According to DFT-HSE06, tetragonal AgGaSe₄Si (I4̄) has a theoretical band gap of 2.60 eV. As measured, AgGaSe4Si (orthorhombic) has a band gap of 2.63 eV.
At the r²SCAN+rVV10 level, trigonal B₆NaO₁₂Sb (P3̄) shows a density of 2.64 g/cm3, an energy relative to competing phases of 54 meV atom⁻¹ and an E_coh per atom of 6.15 eV/atom.
According to DFT-HSE06, monoclinic O₆Pb₃Ti (Pm) has a theoretical band gap of 2.18 eV.
At the r²SCAN, of the electrons alone, at long wavelengths level, orthorhombic Br₂HgLi₂O (Cmc2₁) shows a linear birefringence of 0.174 and a RI of 1.874.
At the r²SCAN+rVV10 with independent particles and HSE06's gap, at long wavelengths level, Y6Cu3I25 (Cm) (gap: HSE06, wavelength: 589, thickness: 500) shows a n(0) (IPA) of 2.14 and a static birefringence Δn (IPA) of 0.203.
According to DFT-HSE06, rhombohedral La₂O₁₅Si₆ (R3̄c) has a theoretical band gap of 6.83 eV.
At the DFT-HSE06 level, tetragonal F₂O₅Sc₂U (P4/mmm) shows a theoretical band gap of 3.70 eV.
According to DD-r²SCANH, rutile (O₂Ti) has a DD-r²SCANH direct–fundamental gap difference Eg,dir − Eg of 0.00 eV.
At the DFT-r2SCAN level, triclinic Cl₃HOTl₄ (P1) shows a density of 6.34 g/cm3, an energy relative to competing phases of 10 meV atom⁻¹ and an E_coh per atom of 2.99 eV/atom.
At the DFT-PBE level, CaCd3In4 (P4/mmm) shows a density of 6.79 g/cm3, an energy relative to competing phases of 32 meV atom⁻¹, an E_coh per atom of 1.81 eV/atom and a total DOS at the Fermi energy of 0.42 per eV per atom.
At the r²SCAN+rVV10, for one domain at 0 K level, tetragonal Cl₄ORbTa (P4) shows an absolute c-axis piezoelectric strain coefficient d33 of 29.0 pC/N.
At the r²SCAN+D4 level, hexagonal AgI (P6₃/mmc) shows an electron effective mass m* of 0.16 mₑ. Experimentally, AgI (phase not stated) has an electron mass of 0.53 m_e (weighted average over directions).
At the r²SCAN+rVV10 level, KCu4S3 (P4/mmm) shows a density of 4.79 g/cm3, an energy relative to competing phases of -1 meV atom⁻¹, an E_coh per atom of 3.85 eV/atom and a total DOS at the Fermi energy of 0.41 per eV per atom. As measured, it has a density of 4.565 g/cm³ (tetragonal, X-ray density).
According to DFT-r2SCAN, LiBa4B3N6 (R3m) has a total magnetic moment per atom of 0.00 μB/atom.
At the a calculation of effective masses (r²SCAN on HSE06's structure, without spin-orbit coupling) level, CdSb2O6 (P-31m) shows a mh* along the lightest direction of 2.01 mₑ, a hole effective mass in the heaviest direction of 13.95 mₑ, a splitting between the top two valence bands at the VBM of 0.32 eV, a minimum energy separation to the next conduction band for states near the CBM of 4.17 eV and a smallest energy separation to the next band among states near the valence band maximum of 0.03 eV.
According to DFT-HSE06, monoclinic F₁₂Hg₃Ta₂ (C2/m) has a theoretical band gap of 3.89 eV.